Computed values

We ran r²SCAN on Rb2CeCu3F12 (Cm) and found that its electron density-of-states effective mass is 35 mₑ, its N_c at room temperature is 5.3e+21 per cm³, its gap to the next-higher conduction band in the same spin channel is 0.12 eV, its energy of the opposite-spin conduction band minimum above the CBM is 0.01 eV, its m_dh* is 19 mₑ and its effective density of states at the valence band edge at room temperature is 2.1e+21 per cm³.